DFT results

We ran r2SCAN+D3(BJ)-ATM on ordered Cs$_{1.5}$Li$_{1.5}$Bi (space group R$\bar{3}$m) and found that its lowest zone-center optical phonon frequency (negative if imaginary) is 31.77 1/cm, its one-third of the trace of the high-frequency dielectric tensor is 5.932 and its directionally averaged long-wavelength refractive index is 2.436.

When CuAg$_2$SiSSe$_3$ (space group Cm) (lattice parameters set to Ag$_2$CdSiSSe$_3$ values) is calculated with GGA-PBEsol, the lowest zone-center optical phonon frequency (negative if imaginary) is 49.31 1/cm.

When HgRhF$_6$ (mercury rhodium fluoride) (space group R$\bar{3}$) is calculated with r2SCAN meta-GGA, the lowest zone-center optical phonon frequency (negative if imaginary) is 96.15 1/cm.

We ran r2SCAN meta-GGA on W2V3 (space group Fmmm) and found that its lowest zone-center optical phonon frequency (negative if imaginary) is 86.69 1/cm.

When GaMo$_2$C MAX phase (-1% uniaxial deformation along [1$\bar{1}$00]) is calculated with HSE06 hybrid DFT, the lowest zone-center optical phonon frequency (negative if imaginary) is 80.45 1/cm.

We ran GGA-PBEsol on HgSr$_2$O$_2$Br$_2$ (space group C2/m) and found that its lowest zone-center optical phonon frequency (negative if imaginary) is 55.50 1/cm, its one-third of the trace of the high-frequency dielectric tensor is 4.028 and its directionally averaged long-wavelength refractive index is 2.007.

We ran GGA-PBEsol on Na$_2$TaNb$_5$O$_{16}$ (sodium tantalum niobium oxide) (space group P1) (remark: doubtful: the cell isn't fully relaxed) and found that its lowest zone-center optical phonon frequency (negative if imaginary) is 68.68 1/cm, its one-third of the trace of the high-frequency dielectric tensor is 5.418 and its directionally averaged long-wavelength refractive index is 2.328.

We ran PET-MAD-S 1.6 (machine-learned potential) on the Ba-Zn-In compound Ba$_4$ZnIn (space group P4/mmm) and found that its lowest zone-center optical phonon frequency (negative if imaginary) is 22.18 1/cm.